Simulation summary

Sc2In3B2N7 (#107) by DFT (PBEsol) -> density of states within about 0.4 eV of the Fermi level 0.281 states/eV per atom